First-principles data

| crystal | symmetry | functional | interband imaginary permittivity ε″ at 0.5 eV | interband imaginary permittivity ε″ at 0.75 eV | interband imaginary permittivity ε″ at 1 eV | interband imaginary permittivity ε″ at 1.25 eV | interband imaginary permittivity ε″ at 1.5 eV | interband imaginary permittivity ε″ at 2 eV |
|---|---|---|---|---|---|---|---|---|
| TaPd2Pt | I-4m2 | r2SCAN | 0.43 | 5.2 | 11 | 18 | 27 | 24 |
| Mn-Co-Rh-Al compound MnCoRhAl | F-43m | r2SCAN | 27 | 24 | 26 | 20 | 18 | 28 |